| compound | symmetry | case | theory | calculated band gap [eV] |
|---|---|---|---|---|
| W2HfVS8 | Pmm2 | 1 + 1 superlattice | r²SCAN+D3(BJ) | 0.0 |
| Mg2YGe2 | I4/mmm | - | WC | 0.0 |
| Cu3AsSe2S2 | P-42m | 2 + 2 superlattice | hybrid DFT (HSE06) | 0.0 |
| Zr8Rh2FeNi | P422 | 1 + 1 superlattice | DFT (r2SCAN) | 0.0 |